Simulation summary

PBEsol ΔSCF on r2SCAN+rVV10 geometries run on adsorbate-free Rh (111) facet, surface Rh atom (bonded to 9 Rh, and to N of the adsorbate; 0.1 Å above the adsorbate-free surface's top heavy atom) beside intact adsorbed HNEtMe, adsorbed at a surface density of 1.01 × 10¹⁴ per cm² (remark: its lab check passed, but had no case like this) finished: binding energy of the Rh 3d5/2 photoemission line (zero at the Fermi level, calibrated using one measured line) = 307.11 eV, Rh 3d5/2 relative binding energy (substrate line set to zero) = -0.11 eV